{"formula": "copper(II) selenate (CuSeO4)", "sg": "P-1, No. 2", "case": "substitutional H impurity at the O site (H_O) (site 2 of 4), 1 of 24 replaced", "xc": "DFT-r2SCAN", "remark": "doubtful: a label or description may not fit the structure that was computed", "mean dopant–nearest-neighbour distance [Å]": 1.505}
{"formula": "Hf2MnO3", "sg": "P-62c", "xc": "DFT-PBEsol", "E_f [eV atom⁻¹]": -2.18}
{"formula": "Pb7S4Se3", "sg": "Cm, No. 8", "case": "neutral Pb vacancy (V_Pb) (site 6 of 7), calculated in a cell of 42 atoms", "xc": "DFT-r2SCAN", "average nearest-neighbor outward relaxation at the defect site [Å]": 0.105, "maximum host-atom displacement Δr_max [Å]": 0.162}
{"formula": "wadsleyite (magnesium orthosilicate)", "sg": "Imma, No. 74", "case": "substitutional Zn impurity at the Si site (Zn_Si), 1 of 4 replaced", "xc": "DFT-r2SCAN", "net magnetic moment of the simulation cell (spin only) [μB]": 2, "largest atomic spin magnetic moment [μB]": 0.437}
{"formula": "Pb2TiSnO6", "sg": "I4mm, No. 107", "xc": "MACE-MPA-0+D3(BJ) (machine-learned potential)", "remark": "doubtful: the cell and its end members may not have kept one structure", "mixing enthalpy with respect to P4mm PbTiO3 and P4mm PbSnO3 [meV/atom]": 5.236}
{"formula": "Zn3Al5", "sg": "R-3m", "xc": "DFT-HSE06", "computed energy band gap [eV]": 0.00}
{"formula": "(001) MnFe4 surface", "sg": "Fmmm, No. 69", "case": "film 9.9 angstroms in thickness", "xc": "rMS-RPBEl", "remark": "doubtful: it includes the strain energy of another functional's geometry", "specific surface energy [J/m²]": 2.56}
{"formula": "SbAlO3", "sg": "R3m", "xc": "DFT-HSE06", "stiffness matrix element C44 [GPa]": 33.86, "Poisson's ratio (Voigt–Reuss–Hill average)": 0.303, "longitudinal sound velocity vl (polycrystalline) [km s⁻¹]": 5.596, "transverse wave speed cT in a polycrystalline solid [km s⁻¹]": 2.974, "ΘD (elastic) [K]": 440.2}